MnP-type VS, biaxially strained by -1.6% in the (010) plane
functional: PBEsol+DMFT
maximum long-time d-shell magnetic moment in the paramagnetic phase: 0.438 Bohr magnetons
maximum instantaneous local moment of a d shell: 1.892 Bohr magnetons
quasiparticle mass enhancement: 1.503

PtB₂SiO₆ (space group R3̄)
functional: DFT-r2SCAN
ρ_calc: 6.322 g/cm3
mean distance to the closest neighbouring atom: 1.509 Å
a-axis length: 4.590 Å
cell length c: 14.72 Å
Pt-site bond length averaged over the 6 nearest neighbours: 2.288 Å

Ba₂TlPCl₂ (space group P6̄m2), uniaxial strain ε = -2.25% along [11̄00]
functional: DFT-r2SCAN
a-axis length: 4.435 Å
cell length c: 11.98 Å
ρ_calc: 4.651 g/cm3
mean distance to the closest neighbouring atom: 3.189 Å
shortest bond length from P to its first coordination sphere: 3.144 Å
maximum distance from P to its first-shell neighbors: 3.155 Å

Ba₂SeH₂ (space group I4/mmm), uniaxial strain ε = -0.8% along [100]
functional: DFT-PBEsol
strain energy per atom: 0.375 meV per atom
uniaxial stress σ (positive in tension): -0.578 GPa

C₂H₂N₆O₄ (space group P2₁/c)
functional: rVV10
remark: doubtful
electron effective mass: 7.75 m_0

CuMn2IO6 (space group R3)
functional: DFT-HSE06
largest atomic spin magnetic moment: 4.143 Bohr magnetons

Sc₂AlBN₄ (space group Pm), constrained to the Ga₂AlBN₄ lattice
functional: DFT-r2SCAN
harmonic mean of the directional hole effective masses: 0.915 m_0

VZnHgGa (space group Amm2)
functional: DFT-HSE06
mean density of states in a window of roughly ±0.4 eV centred on E_F: 0.261 states/eV per atom